Computed values

Calculations on orthorhombic AlAs3Ga2 in Imm2, no. 44 (+2% biaxial strain in the (001) plane, other dimensions held) with PET-OMAD-S+D3(BJ) (machine-learned potential) yield a lowest optical phonon at the zone centre (negative if imaginary) of 72.96 cm⁻¹. Calculations on alpha-BeCl2 (+3.6% biaxial strain in the (001) plane, other dimensions held) with HSE03 yield a theoretical smallest direct gap of 7.943 eV.